compound, symmetry, system, functional, volume [Å³ per atom]
tetragonal TiZrPb2O6, P4mm, uniaxial [110] strain of +2.25%, PET-MAD-S 1.6 (machine-learned potential), 13.8
Li5F3Cl2, R-3m, at 3 GPa, PBEsol, 10.7
hexagonal Ga3N2P, P6_3mc, -, SevenNet-l3i5 (machine-learned potential), 14.4
cubic MnS2, Pa-3, spin polarisation off, LDA, 13.0